DFT results

[DFT (r2SCAN)] RbNa₂RhH₆ [#164]: distance between the nearest rhodium and hydrogen atoms = 1.66 angstrom, distance between the nearest sodium and hydrogen atoms = 2.26 angstrom, distance between the nearest rubidium and hydrogen atoms = 2.82 angstrom
[DFT (r2SCAN)] SrIn₆ [#125]: In–In nearest-neighbor distance = 2.84 angstrom, distance between the nearest strontium and indium atoms = 3.53 angstrom
[DFT (r2SCAN)] ScPdPtAu [#119]: distance between the nearest palladium and gold atoms = 2.84 angstrom, distance between the nearest scandium and palladium atoms = 2.84 angstrom, distance between the nearest scandium and platinum atoms = 2.84 angstrom
[r2SCAN+rVV10] BaAgScTe₂Se [#63]: distance between the nearest silver and selenium atoms = 2.62 angstrom, distance between the nearest silver and tellurium atoms = 2.73 angstrom, distance between the nearest scandium and selenium atoms = 2.89 angstrom, distance between the nearest barium and selenium atoms = 3.30 angstrom
[DFT (r2SCAN)] Pt7ZnSi2 [I4/mmm]: distance between the nearest platinum and silicon atoms = 2.42 angstrom, distance between the nearest platinum and zinc atoms = 2.80 angstrom
[r2SCAN+U+rVV10] ordered Rb₀.₅Na₀.₅FeI₄ [#147]: distance between the nearest iron and iodine atoms = 2.55 angstrom, distance between the nearest sodium and iodine atoms = 3.14 angstrom, distance between the nearest rubidium and iodine atoms = 4.17 angstrom
[r2SCAN+rVV10] PdTiTe₂ [#14]: distance between the nearest palladium and tellurium atoms = 2.62 angstrom, distance between the nearest palladium and titanium atoms = 2.74 angstrom
[r2SCAN+rVV10] GaRhF₆ [#12]: distance between the nearest gallium and fluorine atoms = 1.88 angstrom, distance between the nearest rhodium and fluorine atoms = 1.97 angstrom
[DFT (r2SCAN)] FeRhPtCu [F-43m]: distance between the nearest iron and platinum atoms = 2.59 angstrom, distance between the nearest iron and rhodium atoms = 2.59 angstrom, distance between the nearest rhodium and copper atoms = 2.59 angstrom
[r2SCAN+rVV10] Cs₂BeS₂ [#14]: distance between the nearest beryllium and sulfur atoms = 1.96 angstrom, distance between the nearest cesium and beryllium atoms = 3.40 angstrom, distance between the nearest cesium and sulfur atoms = 3.41 angstrom
[r2SCAN+U] Na₂Sc₂MoO₆ [#12]: distance between the nearest molybdenum and oxygen atoms = 2.04 angstrom, distance between the nearest scandium and oxygen atoms = 2.09 angstrom, distance between the nearest sodium and oxygen atoms = 2.42 angstrom
[DFT (r2SCAN)] Cu2TaGe [P4/mmm]: Cu–Cu nearest-neighbor distance = 2.65 angstrom, distance between the nearest tantalum and germanium atoms = 2.65 angstrom
[DFT (r2SCAN)] CaLaSn [#139]: distance between the nearest lanthanum and tin atoms = 3.31 angstrom, distance between the nearest calcium and tin atoms = 3.38 angstrom
[r2SCAN+U] Ra2MnSi2O7 [P-421m]: distance between the nearest silicon and oxygen atoms = 1.61 angstrom, distance between the nearest manganese and oxygen atoms = 2.06 angstrom, distance between the nearest radium and oxygen atoms = 2.74 angstrom
[r2SCAN+rVV10] LiAlP₂Se₆ [#5]: distance between the nearest phosphorus and selenium atoms = 2.20 angstrom, distance between the nearest aluminum and selenium atoms = 2.57 angstrom, distance between the nearest lithium and selenium atoms = 2.75 angstrom
[r2SCAN+rVV10] Tl₂Hg₃Se₄ [#15]: distance between the nearest mercury and selenium atoms = 2.49 angstrom, distance between the nearest thallium and selenium atoms = 3.07 angstrom